Task: estimate the PBEsol+DMFT result for Cu on the Ti site in pseudobrookite Ti2MgO5 (doped with 12.5% copper).
Answer: maximum long-time d-shell magnetic moment in the paramagnetic phase 0.459 μ_B and largest unscreened (instantaneous) d-shell local moment 0.996 μ_B

Q: What does DFT (LDA) give for the neutral Sc vacancy in cubic Ni4RhSc (space group No. 216) (24 atoms/cell)?
A: The average DOS within approximately ±0.4 eV of the Fermi level is 1.787 states/eV per atom, the spin polarization near the Fermi level is -18.05 %, the total magnetic moment per cell is 5.803 μ_B and the max. atomic spin moment ms is 0.344 μ_B.

Q: What does DFT (PBEsol) give for a neutral Ga-on-In antisite (next to 1 In and 3 S) in InGaSTe (space group Pm) (32-atom cell)?
A: The average nearest-neighbor outward relaxation at the defect site is -0.147 Å and the greatest distance moved by any host atom is 0.200 Å.

Task: estimate the HISS result for orthorhombic MnCaOS(100) surface (space group No. 36) (3.7-Å-thick slab) (remark: not the ground state; doubtful: the cells may differ in a second way, such as a distortion that only some of them made, so their differences needn't come from the stated change).
Answer: theoretical bandgap energy 3.25 eV